Formula; System; Theory; Remark; Result
amorphous SiO2 with 4.1 OH per nm²; "O atom (in a molecule with no bond to the surface; bonded to C; accepting 2 H bonds from O) of intact adsorbed MeCHO, coverage 0.69 per nm²"; PBEsol ΔSCF on r2SCAN+rVV10 geometries; "its lab check passed, but had no case like this; one small patch, and a learned potential made the glass; the surface is metastable, as it has a lower form; at best metastable, as a reacted form is lower; less sure, as electrons probably drifted into a level that the hole pulls down"; "binding energy Eb of the oxygen 1s level with respect to the vacuum level of the surface without adsorbates (calibrated to one measured line) 539.09 eV; XPS chemical shift of O 1s from the substrate component 0.93 eV"
hydroxylated monoclinic HfO2 (-111) facet with 2.3 terminal OH and 2.3 μ-OH groups per nm²; "surface O atom (bonded to 3 Hf, and to Ru of the adsorbate; 1.3 Å below the adsorbate-free surface's top heavy atom) beside intact adsorbed RuO4, 0.76 nm⁻² coverage"; r2SCAN ΔSCF on r2SCAN+rVV10 geometries; its lab check passed, but had no case like this; "binding energy Eb of the oxygen 1s level with respect to the vacuum level of the surface without adsorbates (calibrated to one measured line) 535.11 eV; XPS chemical shift of O 1s from the substrate component -0.09 eV; initial-state contribution to the substrate-referenced oxygen 1s binding-energy shift 0.33 eV; core-hole screening contribution to the O 1s BE shift relative to the substrate signal -0.42 eV"